Simulation summary

r2SCAN gives orthorhombic Ga5Si [Cmce] (spin-restricted) a density of 5.40 g/cm³, a cohesive energy of 3.10 eV/atom and a states at Fermi level of 0.143 per eV per atom.

r2SCAN+rVV10 gives tetragonal CaTm4OsTe4 [I4/m] a density of 8.29 g/cm³, an energy above competing phases of 151 meV/atom and a states at Fermi level of 0.21 per eV per atom.

HSE06 gives andalusite-type Al2GeO5 a calculated band gap of 5.72 eV.

DD-RSH-CAM with spin-orbit coupling gives scheelite-type YAsO4 a calculated band gap of 7.82 eV.

r2SCAN+rVV10 gives ScAlZrSe5 [C2/m] a volume of 25.5 Å³ per atom.

r2SCAN predicts that rhombohedral Fe3C [R-3c] has an energy of formation of 0.16 eV per atom. Experiment gives Fe3C (Pnma) a formation enthalpy of 25.1 kJ/mol (298 K).

AFQMC on cohesion (with the RPA's size correction) predicts that rhombohedral Rb2BaTe2O8 [R-3m] has a cohesive energy by AFQMC of 4.04 eV per atom and a share of the cohesive energy that comes from correlation of 53 %.

r2SCAN gives YMo2Mn [I4/mmm] (remark: the magnetic order is undecided) a net moment of 0.78 μB per atom.

r2SCAN+rVV10 predicts that orthorhombic AgAsSe3 [Pca21] has an energy of formation of -0.05 eV per atom.

diffusion Monte Carlo on cohesion (with LDA's fixed nodes) gives Li4SbN3 [Ibca] a cohesive energy by diffusion Monte Carlo of 3.44 eV per atom.

r2SCAN+rVV10 predicts that tetragonal YCuAlP [P4/nmm] has a volume of 18.0 Å³ per atom.

r2SCAN gives ZnBeSi2N4 [I-4] an electronic permittivity by r2SCAN of 4.61.

r2SCAN predicts that cubic AgSbS2 [Fd-3m] has a density of 5.72 g/cm³, an energy above competing phases of 70 meV/atom and a cohesive energy of 3.02 eV/atom. Experiment gives AgSbS2 (phase not stated) a density of 5.2 g/cm³.

r2SCAN gives monoclinic Mn2TiO6 [P21] an energy of formation of -2.38 eV per atom.

r2SCAN gives hexagonal Cd3BeCr8S16 [P63mc] a net moment of 0.86 μB per atom.

r2SCAN gives YNb3O6 [P1] a volume of 13.1 Å³ per atom.